Q: What does RPBE on r2SCAN geometries give for vacancy-mediated chromium diffusion in cubic trimolybdenum silicide (Mo3Si) in Pm-3n, No. 223 (on Mo's site, paired with a vacancy of Mo)?
A: The Cr magnetic moment in the lowest-energy configuration is 0 μB.

Task: estimate the DFT-HSE06 result for Co on Al's site in GaAl3P4 in P-43m (an ordered alloy) (remark: less sure for a partly filled d or f shell; this method missed its lab check).
Answer: (0/-1) defect level above the top of the valence band 0.36 eV and (0/-1) defect level below the bottom of the conduction band 1.94 eV

Q: What does DFT (LDA) give for a bilayer of ZrSSe (S-Zr-Se from the bottom) in AbC BcA stacking (sites lettered from the bottom, anions in capitals) (remark: not checked against measurements)?
A: The total energy referenced to the AbC AbC stacking order is 44.72 meV per unit cell, the distance from the top atomic plane of the lower layer to the bottom atomic plane of the upper layer is 2.995 Å, the change in electrostatic potential from the bottom vacuum to the top vacuum is -175.3 mV, the frequency of the shearing vibration between rigid layers is 8.4 cm-1 and the layer-breathing mode (LBM) frequency for rigid layers is 34.6 cm-1.

Q: What does RPBE on r2SCAN geometries give for one impact of a neutral 25 eV Ar atom on Cl-covered GaN(0001), θ = 0.75 per top Ga atom (incident along the normal, on a line that passes 1.42 Å from Cl 1.8 Å above the top and 0.16 Å from Ga 0.1 Å below the top, slab at 0 K, at the moment of the greatest force on the projectile) (remark: not checked against measurements; one trajectory, not a mean)?
A: The potential energy change ΔE_pot from the resting slab and far-off projectile is 12.22 eV.

Q: What does binary-encounter-Bethe (BEB) theory on G0W0 levels//ωB97X-D3(BJ) give for gaseous Ge(NHMe)(NEtMe) (name: (ethylmethylamido)(methylamido)germanium) (remark: not checked against measurements)?
A: The energy of the electron-impact ionisation cross-section maximum is 70 eV.

Task: estimate the r2SCAN on r2SCAN+rVV10 geometries result for V_O at the 180° (010) domain wall in orthorhombic Pca2_1 HfO2 (with the tetragonal pattern kept and the polar layers in register, at -1% biaxial strain across the polar axis, charge 0, defect at (0.25, 0.75, 0.25) of the non-polar parent's cell, 3-fold O site, one defect per 53 Å² of wall, wall moving with oxygen staying in its cation tetrahedron) (remark: not checked against measurements).
Answer: domain-wall step barrier through the defect, easier direction 0.104 eV, ΔE‡ of the domain-wall step through the defect, harder direction 0.104 eV, maximum cumulative energy rise as the domain wall passes the defect, easier direction 0.303 eV, highest overall energy barrier for domain-wall motion past the defect in the harder direction 0.303 eV and energy barrier for moving the defect-free domain wall over the same wall area 0.235 eV

Q: What does r2SCAN on r2SCAN+rVV10 geometries give for one Ne atom in ZrSiO4 with an amorphous structure (remark: not checked against measurements; a learned potential made the glass)?
A: The solution energy E_sol at the lowest-energy site (gas-phase reference, negative = bound, median over 5 simulation cells) is 0.04 eV.

Task: estimate the r2SCAN on HSE06 geometries result for the Al_La-Al_La associate in hexagonal lanthanum oxide (charge +1, spin 1/2, about C1 symmetry, nucleus: Al with 4 O at 1.77 to 1.85 Å and 1 Al at 2.65 Å, part of the defect, 3.35 Å from the atom with the most spin).
Answer: ²⁷Al nuclear quadrupole coupling constant (NQCC) 11.1 MHz and Voronoi atomic spin population ρ -0.003 electrons

Q: What does DFT-r2SCAN give for the Si_Ga-N_As associate in gallium arsenide (GaAs) (charge -1, Cs symmetry, local vibrational mode: the highest of 5, shared by the defect's Si and N)?
A: The ν_harm is 822 cm-1, the vibrational wavenumber in the harmonic approximation using a cell with 64 sites and a single k point is 819 cm-1, the harmonic wavenumber after ¹⁴N → ¹⁵N isotopic substitution at the defect N atom is 802 cm-1 and the harmonic wavenumber for ²⁸Si → ³⁰Si isotopic substitution at the Si atom of the defect is 816 cm-1.

Task: estimate the rev-vdW-DF2 result for an ordered monolayer of the phosphonic acid C10H6F17O3P (R-PO(OH)2 → RPO3H* + ½ H2, R = 1H,1H,2H,2H-perfluorodecyl) on pristine (110) facet of Cu (3.72 molecules per nm², 2 per cell) (remark: not checked against measurements).
Answer: substrate workfunction (WF) before SAM deposition 4.73 eV

Q: What does r2SCAN+rVV10 give for a metal-ferroelectric-metal stack of (001)-oriented P4mm PbZr0.5Ti0.5O3 and Ni(001) electrodes at zero bias (17 cation planes thick, ending in PbO, ordered alloy, fcc Ni strained to fit the film, single domain, at the interface that the polarization points toward) (remark: not checked against measurements; an interface reacted)?
A: The distance between the film's outermost cation plane and the first electrode plane is 2.21 Å, the buckling of the first electrode layer is 0.48 Å, the σ_Bader (electrode half next to the interface) is -0.54 e/nm², the mean magnetic moment in the electrode's first plane is 0.64 μB, the average atoms-in-molecules (AIM) charge q(O) of the film's outermost oxygen is -1.20 e and the maximum vertical offset Δz of the film's O from its outermost cations (positive toward the electrode) is -0.21 Å.

Task: estimate the DD-RSH-CAM result for the Si_Ba defect in tetragonal barium titanate (remark: the perfect host is probably unstable at 0 K).
Answer: (+1/0) defect level below the bottom of the conduction band 0.40 eV